DFT results

r²SCAN+rVV10 predicts that ZrO2 in the antipolar Pbca structure, dual-substituted on the cation sublattice with 6.25% Si and 6.25% Ti (fully relaxed, single Zr28Si2Ti2O64 SQS) has an ECN(Si) of 4.8, a mean bond distance of Si to its bonded neighbours of 1.761 Å, an ECN(Zr) of 6.7, a mean bond distance of Zr to its bonded neighbours of 2.142 Å, an ECN(Ti) of 5.9 and a mean bond distance of Ti to its bonded neighbours of 2.015 Å.
HSE06 hybrid DFT gives V_O near the interface of SiO2 on Si0.75Ge0.25(001), Si0.75Ge0.25 lattice-matched in plane to Si (2.0 Å into the amorphous SiO2 from interface 1, total charge 0, reaction: Si-Si + NH3 → Si-NH2 + H-Si) (remark: one path at one site in one model; an end point may not be fully relaxed; the path dips below its end; not checked against measurements) a final-state energy relative to the isolated neutral site and gas-phase NH3 of 0.07 eV.
PBEsol on HSE06 geometries gives a P–C defect pair (P_Si–C_N) in sinoite (disilicon dinitride oxide) (charge +1, spin 1/2, about C1 symmetry, nucleus: P with 1 O at 1.56 Å, 2 N at 1.63 to 1.65 Å and 1 C at 1.73 Å, part of the defect, 1.73 Å from the atom with the most spin) a Voronoi spin population of the atom of 0.018 electrons.
r2SCAN meta-GGA gives an O atom (bonded to 2 In and 2 Zn; 2.77 Å from the defect) at interstitial H (charge -1; as H on metal; nearest metals Zn at 1.6 Å, Zn at 1.7 Å, In at 2.9 Å, In at 3.3 Å and Zn at 3.6 Å) in amorphous In-Zn oxide (In:Zn = 2:1) (remark: not checked against measurements; a learned potential made the glass; usually not the lowest form at this charge; includes a lasting rearrangement of the glass; without the cell's charged background, about 0.2 eV higher per unit of positive charge; with the core hole its sign may differ) an O 1s binding energy shift without final-state effects, relative to the O average in the defect-free film of -0.24 eV and an O 1s binding energy shift in the initial-state approximation, relative to the same atom without the defect of -0.08 eV.
rev-vdW-DF2//r²SCAN+rVV10 gives Hf(NMe2)4 adsorbed on AlN(10-10), with one OH on each top Al and one H on each top N (coverage 1.08 per nm², reacted: split into HfC6H18N3 (on O) and C2H7N (with H from the surface, unbound), 1 Hf-N bond opened) (remark: not checked against measurements; the surface is metastable, as it has a lower form; other products may be lower) a reactive adsorption energy from the gas (negative if exothermic) of -2.14 eV.
transition-state theory on PBEsol predicts that an isolated B adatom on Au(100) (remark: the same calculation in r2SCAN+rVV10 missed its lab check on barriers; the saddle lies beneath the surface; the prefactor is assumed, and may be tenfold off) has a single-path hopping rate in the most favorable direction at 25 °C of 0.0016 s⁻¹, a single-path hopping rate in the most favorable direction at 100 °C of 2.7 s⁻¹, a single-path hopping rate in the most favorable direction at 250 °C of 14000 s⁻¹ and a single-path hopping rate in the most favorable direction at 400 °C of 1.7e+06 s⁻¹.
r²SCAN ΔSCF gives an O atom (neighbours In at 1.99 Å (which has 4 O), In at 2.02 Å (5 O), Ga at 2.05 Å (5 O); 2.85 Å from the defect) at an O vacancy (charge +2; the missing O was bonded to 1 In and 2 Ga; nearest metals Ga at 2.4 Å, In at 2.5 Å, Ga at 2.5 Å, In at 3.1 Å and Ga at 3.6 Å) in amorphous In-Ga-O with In:Ga = 1:2 (remark: not checked against measurements; a learned potential made the glass; includes a lasting rearrangement of the glass; without the cell's charged background, about 0.2 eV higher per unit of positive charge) an E_B(O 1s) − ⟨E_B(O 1s, defect-free film)⟩ of -0.32 eV.
rev-vdW-DF2 on r²SCAN+rVV10 geometries predicts that the reaction Si-O + H2 → Si-H + H-O of one molecule with one Si-O bond in amorphous SiO2 structure of typical density obtained via bond-switching moves (representative scissile bond of 1.6 Å, attacked Si center 4-fold coordinated by O, departing O 2-fold by Si with a bond angle of 147°) (remark: the same calculation in r2SCAN+rVV10 missed its lab check on reaction energies; the glass is a bond-switching model) has an energy change on reaction, starting from the free gas and the gas-free glass (negative when favoured) of 1.48 eV.
TASK gives V_O near the orthorhombic HfO2(100)/amorphous Al2O3 interface (0.1 Å into orthorhombic HfO2 from interface 2, site bonded to 1 Al + 2 Hf) (remark: one site in one model; the same calculation in HSE06 missed its lab check) an effective electron correlation energy, U_eff, of the defect in charge state +1 of -0.94 eV and an effective electron correlation energy, U_eff, of the defect in charge state 0 of 1.96 eV.
DFT (PBEsol) gives scandium on the zirconium site at the prism-plane a-type edge dislocation in zirconium (#194) (1/3⟨11-20⟩(1-100) slip system, line direction ξ = [0001], 1 defect per 10.2 Å of line length) (remark: the same calculation in r2SCAN missed its lab check in other metals; only the best place tried, as it's hardly bound or is repelled) a dislocation binding energy E_b (E_b > 0 means attraction) of 0.00 eV.
LAK on r²SCAN geometries gives cubic In2O3 (space group Ia-3) in which Mn replaces 3.12% of the In atoms (9.5×10²⁰ cm⁻³) (ordered array of neutral impurities, 6 nearest-neighbor O, pure host's r2SCAN lattice, local symmetry 2, spin-orbit coupling neglected) (remark: not checked against measurements; another form is close in energy, and other methods may prefer it) a ratio of doped to pristine conduction band velocity where E_F would lie with one electron per dopant, corrected for the array's zone folding of 0.97, an unfolded conduction band (CB) weight at the Fermi level for an electron density equal to the dopant density of 96 %, a manganese admixture in the conduction band at the level reached if each dopant gave one electron of 2.3 % and a site-projected conduction-band weight (replaced atom, before doping, at the level reached with one electron per dopant) of 1.7 %.
HSE06 hybrid DFT gives substitutional Ti on the B site (Ti_B) in cubic boron arsenide (defect charge -1, spin moment 2 μ_B, off-center Ti in a vacancy-interstitial-like configuration) (remark: from a small supercell, whose images affect the defect strongly) a distance r(Ti–B) to the 3 nearest B atoms adjacent to Ti or to its site before relaxation of 2.21 Å, a k_stretch(Ti–B) for the 3 nearest B neighbouring Ti or its starting site of 5.0 eV/Å², a distance r(Ti–As) to the 3 nearest As atoms adjacent to Ti or to its site before relaxation of 2.39 Å, a k_stretch(Ti–As) for the 3 nearest As neighbouring Ti or its starting site of 9.6 eV/Å², a length of the 4th to 6th shortest Ti···As contacts among As atoms neighboring Ti or its site before relaxation of 2.59 Å and a Ti–As stretching force constant for the 4th to 6th nearest As among the neighbors of Ti and of its initial site of 6.2 eV/Å².